When fcc Ni is calculated with r2SCAN+rVV10, the shear modulus G is 113 GPa and the Young modulus is 290 GPa. In the lab, it shows a shear modulus of 79 GPa (fcc, commercial purity) and a Young's modulus of 210 GPa (fcc).
When Ba1 Ca15 S16 in Im-3m is calculated with DFT (r2SCAN), the shear modulus G is 41 GPa and the Young modulus is 100 GPa.
We ran DFT (r2SCAN) on ScAu in Pm-3m and found that its shear modulus G is 42 GPa and its Young modulus is 112 GPa.
We ran DFT (PBEsol) on As26 Bi1 Ga27 in F-43m and found that its shear modulus G is 42 GPa and its Young modulus is 104 GPa.
We ran DFT (r2SCAN) on Po1 S15 Zn16 in I-43m and found that its shear modulus G is 34 GPa and its Young modulus is 89 GPa.
We ran r2SCAN+rVV10 on ScIn3 in I4/mmm and found that its shear modulus G is 42 GPa and its Young modulus is 104 GPa.